{"compound": "GaIn3Se3S", "space_group": "Pm", "system": "nanosheet, thickness 1 layer", "method": "r2SCAN+rVV10", "calculated smallest direct gap [eV]": 2.195}
{"compound": "In2NP", "space_group": "Pmc21", "system": "(110) surface, 13.3 Å film", "method": "r2SCAN+D4", "ionization energy [eV]": 5.4}
{"compound": "BiTl2SbTe4", "space_group": "P-1", "system": "Zn(Tl) center, 1 of 8 replaced", "method": "PW91", "calculated widest gap near the Fermi level [eV]": 0.410, "calculated gap between filled and empty levels [eV]": 0.000}
{"compound": "RuNiSi4", "space_group": "P4/mmm", "system": "(101) surface, 15.9 Å film", "method": "r2SCAN+rVV10", "calculated band gap [eV]": 0.0}
{"compound": "CaMg3H8", "space_group": "Immm", "system": "Ga substituting for Mg (site 1 of 2), 1 in 6", "method": "RPBE", "remark": "doubtful", "net spin moment of the cell [μB]": 0.481, "largest spin moment on one atom [μB]": 0.114}
{"compound": "lithium niobium oxide (LiNbO3)", "space_group": "C2/c", "system": "(001)-oriented surface, 9.8 Å slab", "method": "DFT (PBEsol)", "electron affinity [eV]": 3.5, "observed": "LiNbO3 (R3c): electron affinity 1.5 eV"}
{"compound": "calcium fluoride (CaF2)", "space_group": "Fm-3m", "method": "DFT (PBEsol)", "mean electronic relative permittivity": 2.315, "long-wavelength refractive index (mean over directions)": 1.522, "birefringence (extraordinary less ordinary index)": 0.000, "observed": "electronic permittivity 2.04, refractive index 1.43 (fluorite, at 1000 nm); CaF2 (Fm-3m): size of the birefringence 0.0025 (evaporated film, from columnar microstructure, optic axis normal to film)"}
{"compound": "ordered Ga0.25Al0.75N", "space_group": "P-43m", "system": "C(N) center, 1 of 16 replaced", "method": "DFT (PBEsol)", "substitution energy [eV]": 4.8}
{"compound": "Cd3SSeTe", "space_group": "P3m1", "system": "neutral Cd(i) center, 36 atoms per supercell", "method": "rSCAN", "calculated gap between filled and empty levels [eV]": 0.154}
{"compound": "CoAg intermetallic", "space_group": "R-3m", "system": "(11-20)-oriented surface, 9.5 Å slab", "method": "DFT (PBE)", "surface energy [J/m²]": 1.0}
{"compound": "Ca2SrPBi", "system": "(110) surface slab, thickness: approx. 9 Å, indexing: ordered cell, substitution: Sb for outermost Bi", "method": "PBE+D3", "electron affinity [eV]": 3.2}
{"compound": "yttrium nickel silicide (YNi2Si2)", "space_group": "I4/mmm", "method": "PW91", "density of states within about 0.4 eV of the Fermi level [states/eV per atom]": 0.597}
{"compound": "titanium niobium germanide (TiNbGe4)", "space_group": "F222", "method": "PET-OMat-S (machine-learned potential)", "formation energy [eV per atom]": -0.4}
{"compound": "WTaSe3Te", "space_group": "P3m1", "system": "neutral W vacancy, 24-atom cell", "method": "r2SCAN+rVV10", "density of states within about 0.4 eV of the Fermi level [states/eV per atom]": 0.747}
{"compound": "Al", "system": "(0001) film, about 12 Å thick, with Fe for the outermost Al", "method": "DFT (PBE)", "magnetic moment [μB per atom]": 1.0}
{"compound": "lanthanum aluminum carbide (La3AlC)", "space_group": "Pm-3m", "system": "Sb(Al) center, 1 of 8 replaced", "method": "r2SCAN meta-GGA", "remark": "doubtful: it includes the strain energy of another functional's geometry", "substitution energy [eV]": -2.6}
{"compound": "cobalt nickel silicide (CoNi2Si6)", "space_group": "Immm", "system": "(100)-oriented surface, 7.6 Å slab", "method": "r2SCAN meta-GGA", "work function [eV]": 5.0}
{"compound": "TiMg2GeO6", "space_group": "R3", "system": "neutral Ti(Ge) center, vs. pure elements, 40 atoms/cell", "method": "DFT-LDA", "remark": "doubtful: it includes the strain energy of another functional's geometry", "formation energy [eV]": -4.5}
{"compound": "anatase HfO2", "space_group": "I41/amd", "system": "(001) surface, 7.8 Å film", "method": "r2SCAN meta-GGA", "electron affinity [eV]": 1.9, "observed": "HfO2 (phase not stated): electron affinity 2.7 eV"}
{"compound": "MnPdNiAl intermetallic", "space_group": "P4mm", "system": "(110)-oriented surface, 8.3 Å slab", "method": "DFT (PBEsol)", "density of states within about 0.2 eV of the Fermi level [states/eV per atom]": 0.472, "spin polarisation near the Fermi level [%]": -10.16, "largest spin moment on one atom [μB]": 3.949}
{"compound": "δ-MoN", "space_group": "P63mc", "system": "neutral V(N) center (site 2 of 2), 32 atoms per supercell", "method": "DFT-LDA", "mean outward shift of the defect site's first shell of neighbours [Å]": 0.029, "largest shift of a host atom [Å]": 0.103}
{"compound": "manganese gallium germanide (MnGaGe)", "space_group": "P4/nmm", "system": "(100)-oriented surface, 7.9 Å slab", "method": "DFT (PBE)", "magnetic moment [μB per atom]": 0.9}
{"compound": "potassium nickel sulfide (KNi2S2)", "space_group": "I4/mmm", "method": "DFT (PBE)", "remark": "doubtful", "magnetic moment [μB per atom]": 0.2}
{"compound": "scandium niobium silicide (ScNbSi4)", "space_group": "I4/mmm", "system": "neutral V(Sc) center, vs. pure elements, 24 atoms/cell", "method": "PET-OMat-S (machine-learned potential)", "formation energy [eV]": 3.1}
{"compound": "ordered RuP0.5As0.5(010) surface", "space_group": "Pmn21", "system": "16.9 Å slab", "method": "DFT (PBEsol)", "work function [eV]": 4.7}
{"compound": "GaAl2BAs4", "space_group": "P-42m", "method": "DFT (PBEsol)", "volume [Å³ per atom]": 20}
{"compound": "CoCu intermetallic", "space_group": "P63/mmc", "method": "DFT (PBEsol)", "elastic constant C12 [GPa]": 179.0, "elastic constant C13 [GPa]": 99.44, "elastic constant C33 [GPa]": 316.3, "elastic constant C44 [GPa]": 58.22}
{"compound": "Co2Ni2SiGe", "space_group": "Pm", "system": "neutral Co-on-Ge antisite (next to 6 Co and 4 Ni), 24-atom cell", "method": "r2SCAN meta-GGA", "density of states within about 0.4 eV of the Fermi level [states/eV per atom]": 0.584, "spin polarisation near the Fermi level [%]": -39.64, "net spin moment of the cell [μB]": 12.99, "largest spin moment on one atom [μB]": 2.183}
{"compound": "Mg5ZnO6", "space_group": "C2/m", "system": "(100) surface, 6.4 Å film", "method": "DFT-LDA", "ionization energy [eV]": 5.3}
{"compound": "InAl6 intermetallic", "space_group": "C2/m", "system": "(100)-oriented surface, 9.4 Å slab", "method": "DFT (PBEsol)", "mean distance to the nearest neighbour [Å]": 2.810, "distance between the film's outermost nuclei [Å]": 9.310, "shortest distance between two atoms [Å]": 2.765}
{"compound": "ScIn2GaO6", "space_group": "R3", "system": "Pb substituting for Ga, 1 in 4", "method": "DFT (PBEsol)", "remark": "doubtful", "net spin moment of the cell [μB]": 0.923}
{"compound": "O3-type CrNaS2", "space_group": "R-3m", "system": "neutral V(S) center, 28 atoms per supercell", "method": "r2SCAN+rVV10", "net spin moment of the cell [μB]": 21, "largest spin moment on one atom [μB]": 2.829}